| Compound | Symmetry | Case | Functional | Remark | Result |
|---|---|---|---|---|---|
| gaseous AlMe(NCO) | - | name: (isocyanato)(methyl)aluminium | ωB97X-D3(BJ) | - | q_Hirshfeld(Al) 0.47 e; sum of Hirshfeld atomic charges over the CH3 ligand -0.15 e; Hirshfeld charge on the isocyanato ligand -0.32 e; Hirshfeld spin density on Al 0.78; spin population on the CH₃ ligand from Hirshfeld analysis 0.15; Hirshfeld spin population on the isocyanato ligand 0.08 |
| bare Cu(111) | - | band of the N-H stretch of NH bonded to C and two Cu (one mode per cell) at the reacting site after the step aniline → NHPh* + H* (aniline dissociates at a bond to H), 0.9 nm² cell | r²SCAN+rVV10 | such values missed their lab check in r2SCAN+rVV10; the product may have lower forms | ω_harm 3454 cm-1; Morse estimate of the anharmonic vibrational wave number 3285 cm-1; ν̃_harm with H replaced by ²H 2525 cm-1 |
| gaseous IrCp(PF3) | - | name: (cyclopentadienyl)(trifluorophosphine)iridium | ωB97X-D3(BJ) | a ground state's spin is unsure | zero-point energy 2.600 eV |
| Si–N bond scission by aqueous HF in the presence of H3O⁺ for the SiH(NH2)2–NHSiH3 cluster model of H-rich SiN_x or polysilazane | - | associative mechanism, not the lowest pathway located, 3 additional explicit waters, preformed etchant complex at 1 mol/L | PBE0-D3(BJ)/SMD//B3LYP-D4 | this method missed its lab check; ωB97M-V's Si-N barriers are far below those from measured etch rates | Gibbs free energy barrier at 25 °C (largest rise from the reactants or any preceding minimum) 34.7 kJ mol⁻¹ |
| substitutional tungsten on an zirconium site in a-Ru50Zr50 | - | mean value over the sites sampled | PBEsol on r²SCAN geometries | the same calculation in r2SCAN missed its lab check; a learned potential made the glass; only 1 site gave a value; sites were chosen for an easy hop of the host's atom | vacancy-hop activation energy relative to Zr self-diffusion (migration barrier difference minus binding energy) 0.50 eV |
| elementary step Si(CH3)2(OH)* + * → Si(CH3)2* + OH* on Ru(0001) | - | - | harmonic transition-state theory on r²SCAN+rVV10//rev-vdW-DF2 | the same calculation in rev-vdW-DF2 missed its lab check on barriers | base-10 logarithm of the forward reaction rate constant in s⁻¹ at 200 °C 4.8; base-10 logarithm of the forward reaction rate constant in s⁻¹ at 300 °C 6.2; base-10 logarithm of the forward reaction rate constant in s⁻¹ at 400 °C 7.2; log10 of the reverse reaction rate per site in s⁻¹ at unit coverages and 300 °C 8.5 |
| amorphous In-Ga-Zn-O (In:Ga:Zn = 1:1:2) | - | Zn atom (bonded to 4 O; 3.38 Å from the defect) at an O vacancy holding two H (charge 0; as two H on metals; the missing O was bonded to 1 In, 1 Ga and 2 Zn; nearest metals In at 1.9 Å, Zn at 2.4 Å, Zn at 2.4 Å, Ga at 2.7 Å and Zn at 3.4 Å) | HSE06 on r²SCAN geometries | such values missed their lab check; a learned potential made the glass; includes a lasting rearrangement of the glass | ⁶⁷Zn NMR quadrupolar coupling parameter C_Q 33.8 MHz |
| gas-phase ligand exchange MoCp2Cl2 + AlH3 → MoHCp2Cl + AlH2Cl | - | - | transition-state theory with Eckart tunneling on PBE0-D3(BJ)//ωB97X-D3(BJ) | not checked against measurements; overstated, as the saddle lies below the reactants | log₁₀[k∞(100 °C)/(cm³ molec⁻¹ s⁻¹)] -14.3; log₁₀[k∞(200 °C)/(cm³ molec⁻¹ s⁻¹)] -14.3; log₁₀[k∞(300 °C)/(cm³ molec⁻¹ s⁻¹)] -14.3; log₁₀[k∞(400 °C)/(cm³ molec⁻¹ s⁻¹)] -14.3 |
| gaseous CH2SiH3 | - | name: silylmethyl radical | ωB97M-V//ωB97X-D3(BJ) | - | C 2p character of the excess-electron orbital in the relaxed anion 82 %; H 1s character of the excess-electron orbital in the relaxed anion 11 %; rms radius of the anion orbital holding the extra electron after geometry relaxation 1.6 Å |
| [Sb(H2PO4)(OH)2(H2O)2]⁰(aq) | - | roughly square pyramidal, singlet, ligand bound by 1 phosphoryl O, protonated at phosphoryl O ×2; ligand, in any protonation state: phosphate | B3LYP-D4/C-PCM with no outer waters | - | bond length from Sb to the ligand's phosphoryl O 2.138 Å; shortest antimony–hydroxide bond length 2.039 Å; longest Sb–OH bond length 2.051 Å; length of the shortest Sb–OH₂ bond 2.575 Å; longest Sb–water bond distance 2.750 Å |
| SnS-type SnTe monolayer | - | at +2% strain along the armchair axis with the other axis held, uniform polarization reversal at fixed lattice | r²SCAN+rVV10 | not checked against measurements | energy barrier ΔE for ferroelectric switching 31.15 meV per 4-atom cell |
| TiSi2 | Fddd | Ni migration by the vacancy mechanism, on Si's site, paired with a vacancy of Si, axes a < b < c | RPBE on r²SCAN geometries | the same calculation in r2SCAN missed its lab check | Q at fixed vacancy concentration 0.39 eV |
| gaseous Ru(dmbd)(CO) | - | name: carbonyl(2,3-dimethylbutadiene)ruthenium | ωB97X-D3(BJ) | - | zero-point energy 4.162 eV |
| gaseous Rh(OH)2 | - | name: dihydroxorhodium | ωB97X-D3(BJ) | - | q_Hirshfeld(Rh) 0.49 e; Hirshfeld group charge of each hydroxido ligand -0.25 e; Hirshfeld spin density on Rh 2.38; net Hirshfeld spin on each coordinated OH group 0.31 |
| EtSH adsorbed on Ge(100)-(2×1), with one H on each dimer atom | - | molecularly adsorbed at 0.78 per nm² | rev-vdW-DF2//r²SCAN+rVV10 | not checked against measurements | adsorption energy, defined as E(adsorbate/surface) − E(surface) − E(free adsorbate) -0.27 eV |
| Co/Si-terminated CoSi2(110) with one Si atom in the outermost plane replaced by Al | - | - | BEEF-vdW on rescaled rev-vdW-DF2 geometries | the same calculation in rev-vdW-DF2 missed its lab check on pure metals | substitution energy of Al for Si relative to bulk Al and bulk Si -0.01 eV; seg. energy (ref. like site at depth 3.8 Å, negative favors this site) -0.04 eV |